Calculated properties

Calculations on the (010) surface of Zr2TiIr2In3 (Amm2) (12.9 Å film) with HSE06 yield a density of states N(E) averaged over approximately E_F ± 0.2 eV of 0.495 states/eV per atom.